{"compound": "alpha-alumina", "system": "Ag interstitial defect (Ag_i), charge 0, spin 1/2, about C3 symmetry, nucleus: O with 4 Al at 1.86 to 1.99 Å, 3.39 Å from the atom with the most spin, mean of 3 alike", "method": "HSE06 hybrid DFT", "remark": "this charge is never the stable one", "p-orbital spin population in the atom's PAW sphere [electrons]": 0.001}